According to transition-state theory on r²SCAN+rVV10, the reaction O-H* + Si(NCO)4 → O-Si(NCO)3* + HNCO on methylated a-SiO₂ (SiOCH model) with 2.8 Si-CH₃ and 1.4 OH per nm² (1.45 nm² cell, gas at 10 Pa) (remark: this method missed its lab check on sticking probabilities; one patch of a glass that a learned potential made; the slab may have a lower form) has an Arrhenius activation energy for reaction from the adsorbed state (250 °C) of 1.37 eV, a log10 of the first-order pre-exponential factor for reaction of the adsorbed species in s⁻¹ at 250 °C of 12.8, a decadic logarithm of the rate coefficient in s⁻¹ for reaction out of the adsorbed state at 250 °C of -0.4, a log10 of the reverse rate constant in s⁻¹ at 250 °C of -4.5 and a log10 of the reactive sticking probability at 250 °C of -12.0.
According to transition-state theory on optB88-vdW//r²SCAN+rVV10, the reaction Hf(OiPr)4 → C12H27HfO4* + H* (by C-H scission; Hf(OiPr)4 = tetraisopropoxohafnium) at a full inhibitor layer of aniline (bound by aniline → C6H6N* + ½ H2; 2.7 per nm²) on bare tungsten(110) (1.48 nm² cell, gas at 10 Pa) (remark: not checked against measurements; with estimated vibrations) has a decadic logarithm of the rate coefficient in s⁻¹ for reaction out of the adsorbed state at 250 °C of -3.2.
At the transition-state theory on optB88-vdW//r²SCAN+rVV10 level, the reaction HfCl4 → HfCl3* + Cl* at a full inhibitor layer of HCOOH (bound by HCOOH + OH* → CHO2* + H2O; 6.7 per nm²) on non-crystalline HfO₂ with 6.7 surface OH groups per square nanometer (1.19 nm² cell, gas at 10 Pa) (remark: not checked against measurements; from a constrained structure, not a true saddle; one patch of a glass that a learned potential made; other bonds change too; with estimated vibrations) shows a decadic logarithm of the rate coefficient in s⁻¹ for reaction out of the adsorbed state at 250 °C of -6.0.
At the r²SCAN+rVV10 level, the reaction AlEt3 → AlEt2* + Et* (AlEt3 = triethylaluminium) at a full inhibitor layer of butanethiol (bound by BuSH → C4H9S* + ½ H2; 5.7 per nm²), less one molecule per cell, on bare ruthenium(0001) (1.57 nm² cell) (remark: not checked against measurements) shows a reaction energy from the separated reactants to the adsorbed products of -0.64 eV.
At the optB88-vdW//r²SCAN+rVV10 level, the reaction [C4H9S]* + ZnEt2 → Et* + [C4H9S]ZnEt (ZnEt2 = diethylzinc) at a full inhibitor layer of butanethiol (bound by BuSH → C4H9S* + ½ H2; 5.6 per nm²), less one molecule per cell, on bare TiN(100) (1.78 nm² cell) (remark: not checked against measurements; the reference layer relaxed to a lower form) shows an ETS relative to the separated reactants of 0.40 eV, an activation barrier from the adsorbed state of 1.04 eV, a reaction energy from the separated reactants to the adsorbed products of 0.22 eV and an E(separated products) − E(separated reactants) of 1.20 eV.
At the transition-state theory on rev-vdW-DF2//r²SCAN+rVV10 level, the reaction Ru(EtCp)2 → Ru(EtCp)* + EtCp* (Ru(EtCp)2 = bis(ethylcyclopentadienyl)ruthenium) at a full inhibitor layer of 1,3-diisopropylimidazol-2-ylidene (bound by IiPr → IiPr*; 1.3 per nm²) on bare copper(111) (1.48 nm² cell, gas at 10 Pa) (remark: not checked against measurements; the product can fall back, so it assumes a further step that takes 1 s; with estimated vibrations) shows a log10 of the site-normalised net rate (s⁻¹) at 150 °C, parallel reactions not considered of -36.7, a log10 of the site-normalised net rate (s⁻¹) at 250 °C, parallel reactions not considered of -32.1 and a log10 of the site-normalised net rate (s⁻¹) at 350 °C, parallel reactions not considered of -29.0.